A C atom (in C2H6N; bonded to 3 H and N; one of 2 alike) of reacted Ta(NMe2)5 (split into C8H24N4Ta (on Ru) and C2H6N (on Ru)) on bare Ru(0001) (coverage 0.99 per nm²) was studied in PBEsol ΔSCF on r2SCAN+rVV10 geometries (remark: not checked against measurements; other products may be lower), where its core-level C 1s binding-energy shift (relative to C bonded to 3 H and N in gaseous Ta(NMe2)5, after adding the adsorbate-free surface's work function) equals -0.11 eV.
A C atom (in C5H9O2; bonded to 2 C and O) of reacted acetylacetone (enol) (turned into C5H9O2 (with H from the slab, on Si)) on (111) face of silicon whose topmost atoms each carry a single hydrogen atom (adsorption density 0.87 nm⁻²) was studied in r2SCAN ΔSCF on r2SCAN+rVV10 geometries (remark: not checked against measurements; other products may be lower), where its core-level C 1s binding-energy shift (relative to C bonded to O and 2 C in gaseous Hacac, 1.31, 1.38 and 1.49 Å from its heavy neighbours) equals -2.09 eV, its initial-state part of the C 1s shift (relative to C bonded to O and 2 C in gaseous Hacac, 1.31, 1.38 and 1.49 Å from its heavy neighbours) equals -0.80 eV and its final-state (screening) part of the C 1s shift (relative to C bonded to O and 2 C in gaseous Hacac, 1.31, 1.38 and 1.49 Å from its heavy neighbours) equals -1.29 eV.
Within PBEsol ΔSCF on r2SCAN+rVV10 geometries, a C atom (in C4H12NOSi; bonded to 3 H and C; one of 2 alike) of the adsorbed product of the step O-SiH2(NEt2)* + N2O → O-SiH(NEt2)(OH)* + N2 (earlier: SiH2(NEt2)2 binds at O-H and loses NEt2 as HNEt2) on α-cristobalite SiO2(101) surface with 4.9 single silanol groups per nm² (adsorption density 0.61 nm⁻²) (remark: not checked against measurements; the product may have lower forms) is found to have a core-level C 1s binding-energy shift (relative to C bonded to 3 H and C in gaseous SiH2(NEt2)2) of 0.03 eV.
A C atom (bonded to 3 H and O) of intact adsorbed MeOH on bare TiN(100) (coverage 0.86 per nm²) was studied in PBEsol ΔSCF on r2SCAN+rVV10 geometries (remark: not checked against measurements), where its core-level C 1s binding-energy shift (relative to C bonded to 3 H and O in gaseous MeOH, after adding the adsorbate-free surface's work function) equals -1.94 eV.